Simulation summary

A neutral gallium antisite on the tin site in SnGa₂La₅ (I4/mcm, No. 140) (32-atom simulation cell) was studied in r2SCAN+rVV10, where its density of states N(E) averaged over approximately EF ± 0.4 eV equals 0.983 states/eV per atom.
Within r2SCAN, Ru4IrPtNi2Al8 (Fmm2) is found to have a density of states N(E) averaged over approximately EF ± 0.4 eV of 0.254 states/eV per atom and an enthalpy of mixing ΔH_mix from the Pmm2 end members Ru₂PtNiAl₄ and Ru₂IrNiAl₄ of 1.609 meV atom⁻¹.
Within r2SCAN+SOC, neutral hydrogen at an interstitial site in Al₂Ga₆N₅As₃ (P1, No. 1) (32-atom simulation cell) is found to have a density of states N(E) averaged over approximately EF ± 0.4 eV of 0.099 states/eV per atom.
Within HISS+SOC, a neutral cobalt monovacancy in Al₃CoTa₂ (R-3m, No. 166) (24-atom simulation cell) (remark: doubtful: the run may have ended in a false, metastable or unconverged electronic or spin state) is found to have a density of states N(E) averaged over approximately EF ± 0.4 eV of 0.261 states/eV per atom.
GaBSb₂ (R3m, No. 160) was studied in PBEsol, where its density of states N(E) averaged over approximately EF ± 0.4 eV equals 0.112 states/eV per atom.
Sn₃Rh₄Sr₂Sb (P-4m2, No. 115) was studied in PBEsol, where its density of states N(E) averaged over approximately EF ± 0.4 eV equals 0.560 states/eV per atom.
Ge₂Si₇C₃ (Cm, No. 8) was studied in HSE06, where its density of states N(E) averaged over approximately EF ± 0.4 eV equals 0.055 states/eV per atom.
Within r2SCAN, In₄Au₃CuAgPd₃ (P3m1, No. 156) is found to have a density of states N(E) averaged over approximately EF ± 0.4 eV of 0.310 states/eV per atom.
Within r2SCAN, Hg₃CdS₄ (Pm-3m, No. 221) is found to have a density of states N(E) averaged over approximately EF ± 0.4 eV of 0.301 states/eV per atom.
Within HSE06, Co₂Sc₂GeSi (P4mm, No. 99) is found to have a density of states N(E) averaged over approximately EF ± 0.4 eV of 0.294 states/eV per atom.
Within LDA, Cu3Au-type Cu₃Pd is found to have a density of states N(E) averaged over approximately EF ± 0.4 eV of 0.390 states/eV per atom.
A neutral rhodium antisite on the zinc site in Zn₄Pt₂Rh (I4/mmm, No. 139) (28-atom simulation cell) was studied in MS-B86bl, where its density of states N(E) averaged over approximately EF ± 0.4 eV equals 0.363 states/eV per atom.
A neutral indium antisite on the ruthenium site in In₂Ru (P4/mmm, No. 123) (24-atom simulation cell) was studied in r2SCAN, where its density of states N(E) averaged over approximately EF ± 0.4 eV equals 0.402 states/eV per atom.
A scandium dopant on a tantalum site (next to 5 Ta and 3 W) in W₃Ta₄ (R-3m, No. 166) (sublattice concentration 1/16) was studied in HSE06, where its density of states N(E) averaged over approximately EF ± 0.4 eV equals 0.673 states/eV per atom.
Mo substituting for Co in B2 CoAl (Pm-3m) (1 in 16) was studied in PBEsol, where its density of states N(E) averaged over approximately EF ± 0.4 eV equals 0.547 states/eV per atom.
Within vdW-DF3-opt2, an antimony dopant on a bismuth site (5-fold site) in Bi₂Pd₂Sr (P-1, No. 2) (sublattice concentration 1/12) is found to have a density of states N(E) averaged over approximately EF ± 0.4 eV of 0.466 states/eV per atom.
Within PBEsol, a neutral vanadium monovacancy (site 3 of 3) in Ga₂V₅C₃ (R-3m, No. 166) (40-atom simulation cell) is found to have a density of states N(E) averaged over approximately EF ± 0.4 eV of 0.472 states/eV per atom.
Sn₂CdAs₂ (R-3m, No. 166) was studied in LDA, where its density of states N(E) averaged over approximately EF ± 0.4 eV equals 0.313 states/eV per atom.
Al₂Au₂MgBa (P-3m1, No. 164) was studied in PBEsol, where its density of states N(E) averaged over approximately EF ± 0.4 eV equals 0.454 states/eV per atom.
Hf₅S₈ (R-3m, No. 166) was studied in r2SCAN-L, where its density of states N(E) averaged over approximately EF ± 0.4 eV equals 0.324 states/eV per atom.
Within PBEsol, Sr2CaPd4In3 (C222) is found to have a density of states N(E) averaged over approximately EF ± 0.4 eV of 0.553 states/eV per atom.
Within HISS, a niobium dopant on a titanium site (site 4 of 8) in Al₂Ti₈C₃N₃ (P3m1, No. 156) (12.5% Nb doping) is found to have a density of states N(E) averaged over approximately EF ± 0.4 eV of 0.256 states/eV per atom.
A neutral tin monovacancy in SnZnAu₂Sr (I-4m2, No. 119) (25-atom simulation cell) was studied in r2SCAN+SOC, where its density of states N(E) averaged over approximately EF ± 0.4 eV equals 0.429 states/eV per atom.
A neutral rhodium antisite on the silver site in Ga₂AgRh₂ (P4/mbm, No. 127) (30-atom simulation cell) was studied in PBEsol, where its density of states N(E) averaged over approximately EF ± 0.4 eV equals 0.446 states/eV per atom.